Computed values

Calculations on Cd2Zn6S7Se (P3m1) (under biaxial strain of -1.6% in the (0001) plane) with PET-OMAD-S (machine-learned potential) yield a total energy per atom referenced to zero strain of 4.360 meV/atom and a mean biaxial stress (tension positive) of -2.136 GPa. Calculations on Ga4TeSeS2 (P3m1) with optB86b-vdW yield a mean atomic volume of 24.5 Å³ per atom. Calculations on YInSiMoS8 (I-4m2) with PBEsol yield a mean atomic volume of 23.6 Å³ per atom. Calculations on 2H-Ag (uniaxially strained by +1% along [0001], zero transverse strain) with PET-OMAD-S (machine-learned potential) yield a lowest zone-center optical phonon frequency (negative if imaginary) of 73.20 cm-1. Calculations on GaAlPSb (Pmm2) (+1% biaxial strain in the (010) plane) with PBE0 (remark: doubtful: the step to a band edge, which was taken from another method's bands, may not hold here) yield a calculated direct gap E_g,dir of 1.674 eV. Calculations on SnSi7Ge8 (P-4m2) (applied [001]–[100] shear of +3%) with PBEsol yield a calculated electronic band gap of 0.15 eV. Calculations on ZrWN (Cm) with LDA yield a mean density of states in a window of roughly ±0.2 eV centred on E_F of 0.340 states/eV per atom. With SevenNet-l3i5 (machine-learned potential), we obtain for Zr2GeSiO8 (I-4) a mean atomic volume of 10.5 Å³ per atom.